Simulation summary

formula; symmetry; case; theory; remark; static dielectric constant ε_0; experiment
Be2Cd3STe4; Imm2; P = 2 GPa; r2SCAN; -; 10.2; -
YScIn2N4; R3m; -; PBEsol; -; 44.9; -
Ruddlesden-Popper Ba2ZrO4; I4/mmm; at 3 GPa; r2SCAN; -; 30.9; -
RbNaNb2O6; Pm; constrained to the KNaNb2O6 lattice; r2SCAN; -; 313.4; -
K2PbSnSb2; P3m1; -; PBEsol; doubtful; 16.1; -
rock-salt AgCl; -; -; r2SCAN; -; 10.9; static permittivity 12.3 (rock salt (B1), at 1 MHz)
hexagonal β-CuCNS; -; -0.5% equibiaxial strain in (10-10); r2SCAN; -; 5.3; -
KRb3SeTe; R3m; -; r2SCAN; -; 6.0; -
Ba2In2O5; Ima2; -1.2% uniaxial strain along [100]; r2SCAN; -; 14.0; -
CsRbLiSb; P2_1/m; -; r2SCAN+D3(BJ)-ATM; -; 10.7; -
BaScLiSSe2; Cmcm; +2% biaxial strain in the (100) plane; r2SCAN; -; 19.1; -
Ca4AsP11; P1; -2% equibiaxial strain in (100); r2SCAN; -; 17.1; -
CaHfF6; C2/m; -; PBEsol; -; 5.6; -
rock-salt ZnO; -; -; r2SCAN+D4; -; 23.4; ZnO (P63mc): static permittivity 8.8 (298 K)
LaY3Pd4O10; Pm; -2.4% equibiaxial strain in (001); PBEsol; -; 17.4; -
KYS2; P-3m1; constrained to the KBiS2 lattice; PBEsol; -; 13.4; -
Rb2AuBr; R-3m; -; r2SCAN; -; 5.3; -
CuAlSTe; Cc; +1% equibiaxial strain in (001); r2SCAN; -; 9.5; -
BaMgPF; P4/nmm; -; PBEsol; -; 14.5; -
Rb2K2BeAsP; R3m; -; r2SCAN+D4; -; 7.7; -
BeAg2TiS4; I-42m; -; PBEsol; doubtful; 12.5; -
KAgO2; C2/c; +0.5% equibiaxial strain in (001); r2SCAN+D4; -; 6.1; -
gahnite (ZnAl2O4); -; -1% equibiaxial strain in (110); r2SCAN; -; 8.4; unstrained ZnAl2O4 (spinel, Fd-3m): static permittivity 8.5 (ceramic, microwave frequency)
BaSr4N2Te2; C2/m; -; PBEsol; doubtful; 20.6; -
Cd2Be2S3Se; Amm2; P = 5 GPa; r2SCAN; -; 8.7; -
CsInO2; R-3m; -; r2SCAN+D4; -; 13.3; -
CaAgSbO4; I-4; constrained to the CaAgAsO4 lattice; PBEsol; doubtful; 9.6; -
CdZn3S4; Amm2; on the lattice of MgZn3S4; r2SCAN; -; 8.5; -
Li2H4O2BrI; Pmm2; uniaxial [001] strain of -1%; PBEsol; doubtful: two programs disagree under PBEsol; 12.1; -
SrGaPO; P3m1; -; PBEsol; -; 13.0; -
BaSrHf2O6; R3; P = 5 GPa; r2SCAN; -; 12.0; -
AuAsO2; P21/m; +1.6% biaxial strain in the (001) plane, other dimensions held; PBEsol; -; 38.3; -